DFT results

## α-cristobalite SiO2(101) slab with 4.9 single Si–OH groups per square nanometer of surface, reaction O-H* + AlMe2Cl → O-AlMe2* + HCl (first ligand exchange), slab area 1.63 nm² per cell
HSE06-D3(BJ)//r²SCAN+rVV10 with a ωB97M-V cluster correction results
remark: not checked against measurements
binding energy of the reactant to the surface (negative if bound): -1.46 eV
net energy change from isolated reactants to isolated products: -0.82 eV
reaction energy from isolated reactants to adsorbed products (before desorption): -1.21 eV
gaseous product desorption energy: 0.39 eV

## hydrogen-passivated Si(100)-2×1 surface with one H bonded to each dimer Si atom, reaction Si-H* + PO(OMe)3 → Si-PO(OMe)2* + MeOH (ligand exchange on a hydrogen-ended surface), slab area 1.18 nm² per cell
RPBE//r²SCAN+rVV10 results
remark: not checked against measurements
binding energy of the reactant to the surface (negative if bound): 0.43 eV
net energy change from isolated reactants to isolated products: 0.66 eV
reaction energy from isolated reactants to adsorbed products (before desorption): 0.90 eV
gaseous product desorption energy: -0.24 eV

## (OH + H)/Ge(100)-(2×1) (one pair on each dimer, every OH on the same side of the row), etch step (*Ge)2(*GeH)Ge(OH) + HCl(g) → (*Ge)2(*GeH)GeCl + H2O(g) (HCl replacing OH), at the Ge initially bonded to O at 1.80 Å and to Ge at 2.44, 2.45 and 2.52 Å, breaking its 1.80 Å bond, 1.28 nm² cell
RPBE//r²SCAN+rVV10 results
remark: not checked against measurements; a proton is already shared or passed in the adsorbed state
adsorption energy ΔE_ads of the unreacted species (more negative = more strongly bound): -0.14 eV